Task: estimate the r2SCAN meta-GGA result for the (101) surface of MgLa2P2 (space group P4/mbm) (10.6 Å film).
Answer: mean NN distance 2.789 angstrom, film thickness measured between the outermost atomic centers 9.647 angstrom and minimum atomic pair distance r_min 2.637 angstrom

Task: estimate the r2SCAN meta-GGA result for the (010) surface of monoclinic NiZr₂Si₂ (space group C2/m) (3.9 Å slab).
Answer: mean NN distance 2.462 angstrom, film thickness measured between the outermost atomic centers 2.347 angstrom and minimum atomic pair distance r_min 2.324 angstrom

Q: What does r2SCAN meta-GGA give for the (100) surface of tetragonal CuCs₂BrCl₆ (space group I4/mmm) (15.0 Å slab)?
A: The mean NN distance is 2.550 angstrom, the film thickness measured between the outermost atomic centers is 14.42 angstrom and the minimum atomic pair distance r_min is 2.182 angstrom.

Q: What does HSE06 hybrid DFT give for the (010) surface of orthorhombic NbGaO₄ (space group Pnc2) (9.3 Å slab)?
A: The mean NN distance is 1.820 angstrom, the film thickness measured between the outermost atomic centers is 10.35 angstrom and the minimum atomic pair distance r_min is 1.682 angstrom.

Task: estimate the r2SCAN meta-GGA result for the (100) surface of orthorhombic CuAu₂Ca₂ (space group Immm) (4.2 Å slab).
Answer: mean NN distance 2.692 angstrom, film thickness measured between the outermost atomic centers 2.186 angstrom and minimum atomic pair distance r_min 2.507 angstrom

Q: What does r2SCAN meta-GGA give for the (010) surface of CsHgBrI2 (space group P21/m) (10.1 Å film)?
A: The mean NN distance is 2.866 angstrom, the film thickness measured between the outermost atomic centers is 7.237 angstrom and the minimum atomic pair distance r_min is 2.594 angstrom.

Q: What does DFT (PBEsol) give for the (110) surface of tetragonal CoIr₄ (space group I4/m) (4.2 Å slab)?
A: The mean NN distance is 2.523 angstrom, the film thickness measured between the outermost atomic centers is 2.965 angstrom and the minimum atomic pair distance r_min is 2.510 angstrom.

Q: What does DFT (PBEsol) give for a thin (001)-oriented layer of InTi₃ (~10 Å slab cut parallel to {10-10} of the hexagonal parent structure, with Tl occupying the outermost In sites)?
A: The mean NN distance is 2.795 angstrom, the separation of the outermost nuclei along the surface normal is 8.923 angstrom and the first-neighbor distance from a substitutional site to the film's host atoms is 2.830 angstrom.